Simulation summary

Task: estimate the DD-PBE0 on HSE06 geometries result for a H$_\text{i}$-N$_\text{O}$ pair in θ-Al$_{2}$O$_{3}$ (charge +1, spin 1/2, on the O site with 3 Al at a mean 1.79 Å, about C1 symmetry, nucleus: H with 1 O at 1.07 Å, part of the defect, 3.15 Å from the atom with the most spin) (remark: this charge is never the stable one).
Answer: isotropic ¹H hyperfine coupling a 0.10 MHz, axial ¹H hyperfine coupling b (A∥ = a + 2b) 2.21 MHz and net spin on the atom (in its Voronoi cell) 0.000 electrons

Task: estimate the rev-vdW-DF2 result for the reaction H$_{2}$O* → OH* + H* on Rh(111) precovered with 1.3 hfac per nm² (1.57 nm² cell, hfac: hexafluoroacetylacetonate) (remark: this method missed its lab check on clean surfaces' barriers; the clean surface's cell may differ in width).
Answer: energy of the transition state less that on the clean surface, both relative to the gas -0.18 eV

Q: What does PBEsol on HSE06 geometries give for an Au$_\text{Ge}$ center in rutile GeO$_{2}$ (charge -1, spin 1, about D2h symmetry, nucleus: O with 3 Ge at 1.85 to 1.90 Å, 4.39 Å from the atom with the most spin, mean of 2 alike)?
A: The isotropic ¹⁷O hyperfine coupling a is -18.0 MHz, the axial ¹⁷O hyperfine coupling b (A∥ = a + 2b) is -1.20 MHz, the quadrupole coupling eQVzz/h of ¹⁷O is 7.55 MHz and the net spin on the atom (in its Voronoi cell) is 0.017 electrons.

Task: estimate the r²SCAN result for a Ca$_\text{Si}$ center in Mo$_{3}$Si (molybdenum silicide) (Pm$\bar{3}$n) (rich limits set by the pure elements or spontaneous vacancies, ignoring other compounds) (remark: not checked against measurements).
Answer: solution energy (Mo-rich, Ca from bulk Ca) 4.00 eV and solution energy (Si-rich, Ca from bulk Ca) 5.32 eV

Task: estimate the PBEsol result for the band of the antisymmetric N-H stretch of hydrogen-bonded NH2 bonded to Si (one mode per cell) at the reacting site after the step N-H* + HfCl4 → N-HfCl3* + HCl on a-Si$_{3}$N$_{4}$ surface model with NH$_{2}$ and NH terminations (areal densities of 4.3 and 4.3 nm⁻², respectively) (1.2 nm² cell) (remark: one small patch, and a learned potential made the glass; the product may have lower forms).
Answer: mean length of the stretching bonds 1.021 Å

Q: What does r²SCAN give for Y on Zr's site next to a vacancy of O in monoclinic ZrO2 (P21/c) (charge +1, on the O site with 3 Zr at 2.05 to 2.16 Å, atom: Zr with 6 O at 2.04 to 2.16 Å, 2.3 Å from the defect)?
A: The Bader charge of Zr (ground state) is 2.62 e and the change in the Bader charge of Zr (from the perfect crystal) is -0.04 e.

Task: estimate the r²SCAN result for an extra W atom in organosilicate glass (SiCOH) with one methyl group to three Si (charge 0, mean over cells' lowest sites) (remark: not checked against measurements; the glass is a bond-switching model).
Answer: solution energy (against bulk W) 5.20 eV and solution energy (against a free W atom) -2.72 eV

Q: What does r²SCAN on HSE06 geometries give for Be on Al's site next to Ti on Al's site in wurtzite AlN (P63mc) (charge -1, spin 1/2, about Cs symmetry, nucleus: Al with 4 N at 1.85 to 1.90 Å, 3.22 Å from the atom with the most spin, mean of 2 alike)?
A: The net spin on the atom (in its Voronoi cell) is 0.005 electrons.

Q: What does r²SCAN give for an extra S atom in amorphous Ru50Ta50 (in one cell, at the highest saddle of the easiest endless path, with nearby atoms Ru 2.30, Ta 2.32, Ta 2.34, Ta 2.41, Ru 2.64, Ta 2.66, Ta 2.89 Å away, without zero-point energy) (remark: not checked against measurements; for H in metallic glasses such barriers are mostly above the measured ones; a learned potential made the glass)?
A: The activation energy of permeation (per atom, from triplet S2 gas) is 0.49 eV and the activation energy of diffusion is 2.15 eV.

Task: estimate the HSE06 result for a Sr$_\text{In}$ center in InAl$_{7}$N$_{8}$ (indium aluminum nitride) (Cm) (an ordered alloy) (remark: not checked against measurements).
Answer: emission width at 300 K (electron capture at charge 0) 0.61 eV

Task: estimate the r²SCAN+rVV10 result for the band of the Ti-O stretch of O bonded to Hf and Ti (one mode per cell) at the reacting site after the step Hf-O-H* + Ti(OMe)4 → Hf-O-Ti(OMe)3* + MeOH (earlier: HfCl4 binds at O-H and loses Cl as HCl, then H2O replaces the grafted group's Cl with OH, releasing HCl (three times)) on hydroxylated α-cristobalite SiO$_{2}$(101) (single silanols, 4.9 OH/nm²) (1.6 nm² cell) (remark: the product may have lower forms).
Answer: mean length of the stretching bonds 1.786 Å and Cartesian force constant between the bond's two atoms (along the bond) 21.8 eV/Å²

Task: estimate the HSE06 on r²SCAN geometries result for an O atom (bonded to 3 In; to 3 In and 1 Zn without the defect; 2.70 Å from the defect) at interstitial H (charge -1; as H on metal; nearest metals Zn at 1.6 Å, In at 2.4 Å, Ga at 2.9 Å, In at 3.0 Å and In at 3.0 Å) in amorphous In-Ga-Zn-O (In:Ga:Zn = 4:1:1) (remark: such values missed their lab check; a learned potential made the glass; usually not the lowest form at this charge).
Answer: quadrupole coupling C_Q of ¹⁷O 3.96 MHz

Q: What does G0W0@ωB97X-D3(BJ)//ωB97X-D3(BJ) give for gaseous SiF4 (name: silicon tetrafluoride)?
A: The binding energy of occupied level 1 (counted from the highest, with levels of like energy grouped) is 16.5 eV, the binding energy of occupied level 2 (counted from the highest, with levels of like energy grouped) is 17.6 eV and the binding energy of occupied level 3 (counted from the highest, with levels of like energy grouped) is 19.4 eV.

Task: estimate the HISS result for extra O atom at an interstitial site near the amorphous HfO$_{2}$/amorphous SiO$_{2}$ interface (5.0 Å into the amorphous SiO2 from interface 1, bonded to 1 O + 1 Si at charge 0, bonded to 2 Si at charge -2) (remark: one site in one model; shallow levels aren't counted).
Answer: stable charge with the Fermi level at the VBM of amorphous HfO2 0.00 e and stable charge with the Fermi level at the CBM of amorphous HfO2 -2 e

Q: What does HSE06 on r²SCAN geometries give for an interstitial metal atom, Sr, in a-SiN:H with hydrogen concentration of 20 at.% (charge 0, mean over cells) (remark: not checked against measurements; the glass is a bond-switching model; a lower path may be missing; the guest binds to a flaw of the glass in some cells)?
A: The barrier to migrate 10 Å from its lowest site is 3.21 eV.

Q: What does HSE06 on r²SCAN geometries give for the 91 O atoms in amorphous In-Ga-Zn-O (In:Ga:Zn = 2:1:2) (defect-free, quenched sample 7) (remark: such values missed their lab check; a learned potential made the glass)?
A: The mean size of the quadrupole coupling C_Q of ¹⁷O (over all) is 3.39 MHz, the mean size of the quadrupole coupling C_Q of ¹⁷O (over the 31 bonded to 3 metals) is 4.72 MHz and the mean size of the quadrupole coupling C_Q of ¹⁷O (over the 60 bonded to 4 metals) is 2.70 MHz.